DFT results

PBEsol run on Ag2NiGaF8 (Cmmm) finished: density of states N(E) averaged over approximately E_F ± 0.4 eV = 0.497 states/eV per atom, DOS spin polarization near E_F = 0.70 %, Hill-averaged shear modulus G_H = 12.84 GPa, VRH Young's modulus = 36.32 GPa, maximum atom-resolved spin moment = 1.103 μ_B, Poisson's ratio (Hill) = 0.414
PBEsol run on TlGaS2 (I222) finished: average volume per atom = 22.8 A^3/atom
HSE06 run on MgMn2Rh3 (P4/mmm), (101) surface plane, 11.4 Å film finished: vacuum work function = 3.80 eV
r2SCAN run on PdAs2O6 (P-31m) (remark: doubtful: two programs disagree under PBEsol) finished: ΔE_f = -1.06 eV atom⁻¹
r2SCAN run on BaFeSi3 (I4mm), (100) surface plane, 10.6 Å film finished: calculated VBM–CBM gap = 0.00 eV
HSE06 run on Ca3AuSn3Ge2 (P31m), neutral Sn monovacancy, 27-atom cell, from the pure elements (remark: doubtful: it includes the strain energy of another functional's geometry) finished: ΔE_f = 0.33 eV
optB88-vdW run on In3GaAl4As8 (Pm), neutral As monovacancy (site 8 of 8), 32-atom cell finished: calculated energy gap between occupied and unoccupied states = 0.000 eV
PET-OMAD-S (machine-learned potential) run on MgGa2 (P63/mmc), (0001) surface, 10.2 Å film finished: surface energy = 1.31 J/m²
r2SCAN run on LuRhSn (P31m), neutral Lu-on-Rh antisite (next to 6 Lu and 3 Sn), 27-atom cell finished: mean outward relaxation of the nearest neighbours around the defect = 0.169 Å, largest displacement of a host atom = 0.421 Å
r2SCAN run on Ti4Pd4Au3 (I4/mmm), (101) surface plane, 9.9 Å film finished: nearest-neighbor distance averaged over all atoms = 2.618 Å, separation of the film's two opposite outermost atomic planes = 9.076 Å, minimum interatomic distance = 2.502 Å
PBEsol run on BaZn2Al4Ga (Immm) finished: average volume per atom = 19.6 A^3/atom
HSE06 run on La2PtAl (R3m), Ga replacing Al, 1 in 8 finished: density of states N(E) averaged over approximately E_F ± 0.4 eV = 0.660 states/eV per atom
AM05 run on Ti2CuH2 (I4/mmm) finished: density of states N(E) averaged over approximately E_F ± 0.4 eV = 0.726 states/eV per atom
r2SCAN run on Au14CuIn (Amm2), neutral Au vacancy (site 4 of 7), 32-atom cell, from the pure elements finished: ΔE_f = 0.27 eV
PBEsol run on Nb4ZnAlC2 (P-6m2) finished: density of states N(E) averaged over approximately E_F ± 0.4 eV = 0.434 states/eV per atom
HSE06 run on MnAl (P4/mmm), Hg replacing Al, 1 in 16 (remark: doubtful: it includes the strain energy of another functional's geometry) finished: ΔE_sub = 0.58 eV